RPBE ΔSCF on r2SCAN+rVV10 geometries predicts that a C atom (bonded to 3 H and N; one of 8 alike) of intact adsorbed Hf(NMe2)4 on bare Pt(111) slab (0.94 nm⁻² coverage) (remark: its lab check passed, but had no case like this) has an E_B(C 1s) (E_F = 0, calibrated to one experimental line) of 284.60 eV.
r2SCAN+rVV10 gives the etch step (*C)3CH + NF2(g) → (*C)3C• + NHF2(g) (NF2• taking H) on H-saturated diamond(111) with every topmost C atom capped by one H (periodic slab with a lateral area of 0.88 nm²) (remark: charges from the smooth valence density) a net Bader charge on the C atom involved in the reaction at the transition state of -0.14 e, a net Bader charge on the H atom involved in the reaction at the transition state of 0.34 e and a net Bader charge on the N atom involved in the reaction at the transition state of 0.29 e.
rev-vdW-DF2 gives the band of the Ge-H stretch of GeH bonded to three Ge (one mode per cell) beside the reacting site before the step SiH4(g) → SiH3* + H* (at two bonded surface atoms (bare Ge and bare Ge)) on H-terminated Ge(110) (apart from the reaction site) (lateral cell size 1.4 nm²) (remark: not checked against measurements) an infrared band strength per cell for out-of-plane polarisation of 15 km/mol.
HISS + one-dimensional multiphonon theory with HSE06 coupling gives Tc_{Zr} in monoclinic ZrO2 (net magnetization 1 μB (q = -4), 0 μB (q = -5)) (remark: one charge is never the lowest (negative U); the repulsion is overstated; such values missed their lab check badly, and real capture can be far faster) a direct nonradiative multiphonon electron capture cross section at room temperature, initial charge state -4 of 4.4e-22 cm².
B3LYP-D4/C-PCM predicts that the third transition state in the aqueous cleavage of the Si-Ge bond of Si(OH)2-Ge on an edge of a ten-atom cage cut from silicon and capped with H, as on a (100) face, with Si elsewhere (a cluster model of SiGe) by HF (3 further explicit waters, etchant at 1 mol/L, associative path; at this point: 2 H transfers) has a length of the Si–Ge bond to the leaving group of 4.173 angstrom and a magnitude of the imaginary frequency ν‡ of 1471 cm⁻¹.
harmonic transition-state theory on r2SCAN+rVV10//rev-vdW-DF2 predicts that N2H4* → NH2NH* + H* on Rh(111) already carrying 9.9 × 10¹⁴ CO/cm² (simulation cell of 1.01 nm² in the surface plane) (remark: the same calculation in rev-vdW-DF2 missed its lab check on clean surfaces' barriers; the slab's lower magnetic state isn't used) has a log10 of the rate constant of the forward reaction in s⁻¹ at 200 °C of -0.5, a log10 of the rate constant of the forward reaction in s⁻¹ at 300 °C of 2.0, a log10 of the rate constant of the forward reaction in s⁻¹ at 400 °C of 3.7 and a log10 of the site-normalized backward rate constant in s⁻¹ at unit coverages, 300 °C of 3.5.
HISS predicts that V_Ga near the interface of Al2SiO5 with the (0001) face of GaN (3.5 Å into the GaN from interface 1 (Ga-face (0001) GaN against Al2SiO5), site bonded to 4 N) (remark: one site in one model; the defect moves or rebonds away from this site; includes a wider rearrangement of the stack; not converged with the cell's size; an unsure charge correction; the same calculation in HSE06 missed its lab check) has an E_t − E_v (+4/+3), GaN of 1.14 eV.
G0W0 from r2SCAN + r2SCAN relaxation energies predicts that Ru_{i} in tetragonal ordered In0.5Al0.5P (P-4m2, #115) (remark: a lower state may be missing; less sure for a partly filled d or f shell; not converged with the cell's size; not checked against measurements) has a (2+/1+) defect level above the top of the valence band of 0.71 eV.
r²SCAN predicts that interstitial Au in HfZrO4 (P21) (an ordered alloy) (remark: this charge state isn't settled) has an Au–Zr nearest-neighbour bond length for charge -3 of 2.42 angstrom.
DD-PBE0 on HSE06 geometries predicts that Ge_{Si}-Ge_{Si} in β-Si3N4 (charge -1, spin 1/2, about C1 symmetry, nucleus: Si with 4 N at 1.70 to 1.75 Å, 3.15 Å from the atom with the most spin) (remark: this charge is never the stable one) has a net spin within the atom's Voronoi cell of 0.007 electrons.
GGA-PBEsol predicts that the band of the rock of NH2 bonded to Ga (the lower in wavenumber of 2 such; one mode per cell) at the reacting site after the step N-H* + HfCl4 → N-HfCl3* + HCl on GaN(10-10), with one NH2 on each top Ga and one H on each top N (1.0 nm² cell) (remark: not checked against measurements; the product may have lower forms) has an infrared band strength per cell for out-of-plane polarisation of 0.1 km/mol.
HSE predicts that a-InGaZnO4:F_i (mean over 3 sites with 3 Zn around the defect's anion) (remark: a learned potential made the glass; not checked against measurements; a lower hop is often missed; one hop doesn't show how mobile it is) has a lowest single-hop migration barrier of F, charge -1 of 0.76 eV.
harmonic transition-state theory on rev-vdW-DF2 predicts that the reaction TaBr5* → TaBr4* + Br* on Si-terminated TaSi2(10-12) precovered with 3.9 N(CH3)2 per nm² (simulation cell of 1.53 nm² in the surface plane) (remark: this method missed its lab check on clean surfaces' barriers; it may split as it lands; the surface itself rearranges; may be too fast, as any rise to the separated fragments isn't counted) has a log10 of the rate constant of the forward reaction in s⁻¹ at 200 °C of 6.0, a log10 of the rate constant of the forward reaction in s⁻¹ at 300 °C of 7.2 and a log10 of the rate constant of the forward reaction in s⁻¹ at 400 °C of 8.0.
PBEsol at r2SCAN's lattice gives Hf on Y's site next to interstitial O in cubic Y2O3 (Ia-3) (charge +1, C1 symmetry) a d(O–O) at the defect of 1.472 angstrom.
BEEF-vdW on rev-vdW-DF2 geometries gives an ordered monolayer of the phosphonic acid C8H19O3P (R-PO(OH)2 → RPO3H* + ½ H2, R = octyl) on adsorbate-free Re(0001) surface (3.81 × 10¹⁴ molecules/cm², 1 per cell) (remark: not checked against measurements) an energy of reaction per attached molecule starting from the unfunctionalised substrate and the gas (negative if downhill) of -2.19 eV and a work function of the bare surface of 5.24 eV.
HSE06 on r2SCAN geometries gives an O atom (bonded to 2 In and 1 Ga; 3.28 Å from the defect) at an O vacancy (charge +2; the missing O was bonded to 2 In, 1 Ga and 1 Zn; nearest metals In at 2.5 Å, Zn at 2.5 Å, In at 2.6 Å, Ga at 3.1 Å and Ga at 3.1 Å) in amorphous oxide with a metal composition of In:Ga:Zn = 3:2:1 (remark: such values missed their lab check; a learned potential made the glass) a C_Q (e²qQ/h) of ¹⁷O of 4.45 MHz.
HSE predicts that Y_{Hf}-F_{O} in o-HfO2 (Pca21, #29) (charge +1, spin 1/2, on the O site with 3 Hf at a mean 2.10 Å, about C1 symmetry, nucleus: O with 3 Hf at 2.04 to 2.28 Å, 2.39 Å from the atom with the most spin) (remark: the electron may be partly the host's own) has a N_p↑ − N_p↓ in the atom's PAW sphere of 0.217 electrons.
r²SCAN gives H_{i}-Cl_{Se} in 2H-WSe2 (2H polytype, at the measured lattice, charge -1, Cs symmetry, local vibrational mode: the 2nd highest of 3) a change in harmonic wavenumber upon deuteration at the defect's H site of -371.2 cm⁻¹ and a harmonic frequency ratio r = ω(H)/ω(D) for deuterium substitution of the defect's hydrogen of 1.408.
G0W0@ωB97X-D3(BJ)//ωB97X-D3(BJ) predicts that gaseous AuMe(PMe3) (name: methyl(trimethylphosphine)gold) (remark: not checked against measurements) has a binding energy of occupied level 1, counted from the highest, with levels of like energy grouped of 8.2 eV, a binding energy of occupied level 2, counted from the highest, with levels of like energy grouped of 9.2 eV, a binding energy of occupied level 3, counted from the highest, with levels of like energy grouped of 9.9 eV, a binding energy of occupied level 4, counted from the highest, with levels of like energy grouped of 10.0 eV, a binding energy of occupied level 5, counted from the highest, with levels of like energy grouped of 12.5 eV and a binding energy of occupied level 6, counted from the highest, with levels of like energy grouped of 12.7 eV.
HSE06 (partly with r2SCAN force constants) + T-matrix and Boltzmann transport predicts that W_{In} in wurtzite InN (P63mc, #186) (charge state +3, free-carrier scattering neglected, defect concentration 1 × 10²⁰ cm⁻³, directionally averaged) (remark: the same calculation in r2SCAN missed its lab check on dopants that give free carriers; from a small supercell, whose images affect the defect strongly) has a lattice thermal conductivity κ_L at room temperature in the mass-only approximation for defect scattering of 89.3 W/mK.
DD-r2SCAN predicts that Sn on Si's site next to interstitial Cu in diamond cubic Si (Fd-3m) (net spin 0 μB at charge +1 and 1 μB at charge 0) (remark: from an extrapolated curve; such barriers missed their lab check, and real ones can be far lower) has a classical barrier for electron capture at charge state +1 (configuration-coordinate diagram) of 1.04 eV.
HISS gives an indium dangling bond with two P neighbours and one O neighbour plus an added Cl atom, near an Al2O3/InP(001) (In-terminated) interface (interface 1 (cation-terminated upper (001) face of InP under Al2O3), 0.4 Å into InP) (remark: one site in one model; includes a wider rearrangement of the stack; the site was built around H, so may be tight; a lower structure may be missing; the passivant also bonds to other atoms; not checked against measurements) an E_pass (vs. Cl2 molecules, E_F at InP midgap, exothermic if negative) of -2.13 eV and a passivation energy using HCl, liberating 1/2 H2, negative when exothermic, with E_F at gap centre of InP of -1.11 eV.
HSE predicts that a Si vacancy near the interface of Al2O3 on Si(001) (1.8 Å into the Si from interface 2, the lower (001) face of Si against Al2O3, at a site bonded to 4 Si) (remark: one site in one model; a nearby site is lower; a lower state of another sort isn't counted; includes a wider rearrangement of the stack; the carrier is trapped on other atoms nearby; this method missed its lab check) has a vertical trap level E_T − E_V(Si) for charge -2 → -1 of 0.73 eV, an energy gained by relaxing the defect in charge state -1 from the geometry of charge state -2 of 0.40 eV and a mass-weighted structural difference between the equilibrium geometries in charge states -1 and -2 of 2.8 amu^½ Å.
r²SCAN predicts that an O vacancy near the SiO2/strained-Si0.75Ge0.25(110) interface, strain set by Si (2-coordinated site (all Si) in amorphous SiO2, 0.3 Å away from interface 1) (remark: one site in one model; includes a wider rearrangement of the stack; the same calculation in HSE06 missed its lab check) has a defect effective U parameter centered on charge state 0 of 4.24 eV and a defect effective U parameter centered on charge state -1 of -1.50 eV.
r2SCAN+rVV10 predicts that the band of the antisymmetric P-H stretch of PH2 bonded to Si (one mode per cell) at the reacting site after the step PH3(g) → PH2* + H* (at the two atoms of one dimer (bare Si and bare Si)) on clean Si0.25Ge0.75(001) with the 2×1 reconstruction (lateral cell size 2.5 nm²) (remark: not checked against measurements; the product may have lower forms) has an infrared band strength per cell for out-of-plane polarisation of 2.5 km/mol.
optB88-vdW//rev-vdW-DF2 gives the reaction (MeCp)* → cyclo[C(CH2)CHCHCHCH]* + H* on Si-terminated ZrSi2(021) (axes c < a < b) (remark: not checked against measurements) a ΔE_rxn (species adsorbed separately) of -0.36 eV.
r2SCAN on r2SCAN+rVV10 geometries gives the manganese–oxygen vacancy pair (Mn on the Ti site) located at the 180° (100) domain boundary in tetragonal PbTiO3 (with the a and b lattice parameters set to those of SrTiO3, net charge 0, defect at (0.5, 0.5, 0.5) and (0.5, 0.5, 0) in non-polar parent-cell coordinates, 65 Å² wall area per defect) (remark: not checked against measurements; the defect partly reverses its neighbours; the wall slides freely from some places) a defect binding energy at the domain wall, where positive values favour binding of 0.051 eV.
r2SCAN-D4/SMD//B3LYP-D4 predicts that the aqueous oxidation of the Si-Sb bond of SiH2(OH)-SbH2 (a cluster model of antimony-doped silicon) by peracetic acid (3 further explicit waters, etchant at 1 mol/L, multistep oxidation) (remark: this method missed its lab check) has an activation free energy at 25 °C (largest rise from the reactants or any earlier minimum) of 61.4 kJ/mol and a log10 of the reaction rate per bond in 1/s from the Eyring equation at 25 °C with 1 M etchant of 2.0.
ωB97X-D3(BJ) predicts that the gas-phase reaction SiHBr3 + H2 → SiH2Br2 + HBr has a ΔS_r(T = 298 K, P = 1 bar) of 30.3 J/(mol K) and a zero-point energy difference (products minus reactants) of 7.9 kJ/mol.
rev-vdW-DF2 predicts that an ordered monolayer of the thiol C2H6S (R-SH → RS* + ½ H2, R = ethyl) on bare NiAl(110) (remark: this kind of calculation missed its lab check) has a grafting density that minimizes the energy per molecule (candidates 3.46 and 4.33) of 3.46 molecules/nm².
transition-state theory with Eckart tunneling on PW6B95-D3(BJ)//ωB97X-D3(BJ) gives the gas-phase abstraction Co(Me-amd)2 + CH3 → Co(CH3NC(CH3)NCH2)(Me-amd) + CH4 (Me-amd: N,N'-dimethylacetamidinate) (remark: not checked against measurements) a log10 rate constant (cm3 molecule-1 s-1, 100 °C, high-P limit) of -18.8, a log10 rate constant (cm3 molecule-1 s-1, 200 °C, high-P limit) of -17.8, a log10 rate constant (cm3 molecule-1 s-1, 300 °C, high-P limit) of -17.1 and a log10 rate constant (cm3 molecule-1 s-1, 400 °C, high-P limit) of -16.5.
r2SCAN+rVV10 predicts that Br-covered GaAs(110) at a coverage of 1.5 Br atoms/nm², starting from the clean surface (lateral cell area of 1.35 nm²) has a ⟨q_Bader⟩ before modification, surface As sites taking up 1 added Br of -0.63 e, a mean Bader charge of surface As bonded to 1 added Br, after modification of -0.21 e, a pre-modification average As–Ga back-bond distance (bonds that remain unbroken) at surface As sites that bind 1 added Br of 2.435 angstrom and an avg. As-Ga back bond length, modified surface, intact bonds, surface As with 1 added Br of 2.487 angstrom.